Crystal & Space group & System & Method & Remark & Result \\
\hline
monoclinic ruthenium silicide RuSi$_{2}$ & C2/m, no. 12 & - & r2SCAN & - & net spin moment 0.0 μB per atom \\
(112)-oriented orthorhombic hafnium tungsten silicide HfWSi surface & Pnma, no. 62 & - & the study of adsorption in HSE06 (starting from r2SCAN's structures) & - & ΔE_O* (HSE06) -2.39 eV \\
(121)-oriented perovskite HoCrO$_{3}$ surface & - & - & r2SCAN & 4f levels left out & ionization potential (IP) 5.0 eV \\
monoclinic iron platinum antimonide FePtSb$_{4}$ & P2$_{1}$/c, no. 14 & - & r2SCAN & - & ρ$_{calc}$ 9.15 g/cm³; energy above the convex hull of competing phases 59 meV atom⁻¹; atomization energy per atom 3.63 eV/atom; electronic density of states at the Fermi level N(E$_{F}$) 0.21 per eV per atom \\
monoclinic titanium osmium silicide Ti$_{15}$OsSi$_{16}$ & Cm, no. 8 & - & r2SCAN & - & net spin moment 0.0 μB per atom \\
(331)-oriented cubic Y-Mg-Fe compound YMgFe$_{4}$ surface & F$\bar{4}$3m, no. 216 & - & r2SCAN & - & surface energy σ 1.7 J/m² \\
orthorhombic bismuth magnesium oxide Bi$_{2}$MgO$_{5}$ & Pbca, no. 61 & point defect Ag$_{\mathrm{Mg}}$ & the study of a defect (r2SCAN, against HSE06's band edges) & - & formation energy of the defect with the Fermi level at mid-gap, under growth conditions that favour it 0.44 eV \\
Chevrel-phase Mo$_{3}$Te$_{4}$ & - & - & r2SCAN+rVV10 & - & elongation of the Wulff shape 1; degree of flatness of the equilibrium particle shape 1.045; ⟨γ⟩_Wulff 0.47 J/m²; E$_{form}$ (5 nm NP) -0.188 eV/atom \\
4H-SiC & - & - & DD-r2SCANH & - & energy by which the lowest direct gap exceeds the band gap with the DD-r2SCANH functional 1.24 eV \\
orthorhombic KLaSi(CN$_{2}$)$_{4}$ & P2$_{1}$2$_{1}$2, no. 18 & - & the study of doping limits (r2SCAN, against HSE06's band edges) & - & p-type Fermi level limit above E$_{v}$ 2.65 eV \\
La3Mg7In4 & C2/m & - & r2SCAN & - & average volume per atom 26 Å3/atom \\
hexagonal zirconium iron silicide Zr$_{2}$Fe$_{3}$Si & P6$_{3}$/mmc, no. 194 & - & r2SCAN & - & max. atomic moment 2.23 μB; magnetization 0.59 T; abs((N_↑ − N_↓)/(N_↑ + N_↓)) at E$_{F}$ 30 %; E(lowest non-FM order) − E(FM) 9 meV per magnetic atom \\
NaLuS2 & R-3m & - & an optimally tuned hybrid with spin-orbit coupling & - & calculated E$_{g}$ 4.0 eV \\
inverse spinel Zn$_{2}$SnO$_{4}$ & Imma, no. 74 & point defect F$_{\mathrm{i}}$ & r2SCAN & - & excess volume of the cell with one added F atom over the pristine cell 8.3 Å^3; F-induced change in net cell magnetic moment (one atom added) 1 μB \\
orthorhombic indium chromium oxide InCrO$_{3}$ & Pnma, no. 62 & neutral point defect V$_{\mathrm{O}}$, O-rich & r2SCAN & - & formation energy E$_{f}$ 4.7 eV \\
monoclinic calcium titanium iridium oxide Ca$_{2}$TiIrO$_{6}$ & P2$_{1}$/c, no. 14 & neutral point defect V$_{\mathrm{O}}$ & r2SCAN & - & total magnetic moment difference (cell with one vacancy minus perfect cell) 1.66 μB \\